[r²SCAN+rVV10//rev-vdW-DF2] CH3C(CH2)CH3 adsorbate on γ-phase TiAl(110) with Al termination (remark: the same calculation in rev-vdW-DF2 missed its lab check; the slab's lower magnetic state isn't used): ΔE_ads (negative for stable adsorption) = -0.56 eV, E_f (vs. CH4(g), H2(g)) = 3.14 eV